Computed values

crystal & system & method & remark & result \\
\hline
amorphous In₂O₃ (a-In₂O₃) & O atom (bonded to 4 In at 2.10 to 2.37 Å), sample 3, generated by quenching, no defect introduced & r2SCAN & such values missed their lab check; a learned potential made the glass & nuclear quadrupole coupling constant C_Q of ¹⁷O -2.97 MHz; EFG tensor asymmetry 0.73 \\
amorphous indium gallium oxide with an atomic In:Ga ratio of 1:2 & O atom (bonded to 1 In and 3 Ga; 2.71 Å from the defect) at an O vacancy holding one H (charge +1; as H on metal; the missing O was bonded to 1 In and 3 Ga; nearest metals Ga at 2.1 Å, Ga at 2.1 Å, In at 2.2 Å, Ga at 2.4 Å and Ga at 3.2 Å) & r2SCAN & such values missed their lab check; a learned potential made the glass; the sign means little, as η is near 1 & nuclear quadrupole coupling constant C_Q of ¹⁷O 1.95 MHz; EFG tensor asymmetry 0.98 \\
amorphous In-Zn oxide (In:Zn = 1:2) & O atom (bonded to 2 In and 2 Zn; 3.70 Å from the defect) at an O vacancy (charge 0; the missing O was bonded to 1 In and 3 Zn; nearest metals In at 1.9 Å, Zn at 2.0 Å, Zn at 2.5 Å, Zn at 2.6 Å and Zn at 3.3 Å) & r2SCAN & such values missed their lab check; a learned potential made the glass; the structure isn't a minimum in HSE06; includes a lasting rearrangement of the glass & nuclear quadrupole coupling constant C_Q of ¹⁷O 2.88 MHz; EFG tensor asymmetry 0.30 \\
amorphous InGaZnO₄ (a-InGaZnO₄) & O atom (neighbours Ga at 1.84 Å (which has 4 O), Zn at 1.99 Å (4 O), In at 2.16 Å (5 O); 2.35 Å from the defect) at an O vacancy holding one H (charge +1; as H on metal; the missing O was bonded to 1 In, 1 Ga and 2 Zn; nearest metals Zn at 2.1 Å, Ga at 2.1 Å, In at 2.1 Å, Zn at 2.3 Å and Zn at 3.3 Å) & LAK on r2SCAN geometries & such values missed their lab check; a learned potential made the glass; the sign means little, as η is near 1 & nuclear quadrupole coupling constant C_Q of ¹⁷O 4.56 MHz; EFG tensor asymmetry 0.92 \\
non-crystalline In–Ga–Zn oxide with [In]:[Ga]:[Zn] = 1:3:2 & O atom (bonded to 2 Ga and 1 Zn at 1.86 to 1.93 Å), sample 5, generated by quenching, no defect introduced & LAK on r2SCAN geometries & such values missed their lab check; a learned potential made the glass & nuclear quadrupole coupling constant C_Q of ¹⁷O 4.52 MHz \\
non-crystalline In–Ga–Zn oxide with [In]:[Ga]:[Zn] = 1:1:2 & O atom (neighbours Zn at 1.88 Å (which has 4 O), Zn at 1.90 Å (4 O), In at 2.13 Å (5 O); 3.12 Å from the defect) at an O vacancy holding one H (charge -1; as H on metal; the missing O was bonded to 1 In, 1 Ga and 2 Zn; nearest metals Zn at 2.1 Å, In at 2.3 Å, Zn at 2.3 Å, Ga at 2.5 Å and Ga at 3.4 Å) & HSE06 on r2SCAN geometries & such values missed their lab check; a learned potential made the glass; metals trap two of the electrons, and in HSE06 such forms are almost never as stable as charge +1; includes a lasting rearrangement of the glass & nuclear quadrupole coupling constant C_Q of ¹⁷O 3.46 MHz; EFG tensor asymmetry 0.76 \\
non-crystalline In–Ga–Zn oxide with [In]:[Ga]:[Zn] = 10:1:1 & O atom (bonded to 3 In and 1 Ga; 3.24 Å from the defect) at interstitial H (charge -1; as H on metal; nearest metals In at 2.0 Å, In at 2.0 Å, In at 2.5 Å, In at 3.0 Å and Zn at 3.1 Å) & r2SCAN & such values missed their lab check; a learned potential made the glass; usually not the lowest form at this charge & nuclear quadrupole coupling constant C_Q of ¹⁷O 2.06 MHz; EFG tensor asymmetry 0.63 \\
amorphous In-Ga-Zn oxide (In:Ga:Zn = 3:1:2) & O atom (bonded to 3 In and 1 Zn at 2.00 to 2.24 Å), defect-free, quenched sample 1 & r2SCAN & such values missed their lab check; a learned potential made the glass & nuclear quadrupole coupling constant C_Q of ¹⁷O 1.70 MHz; EFG tensor asymmetry 0.74 \\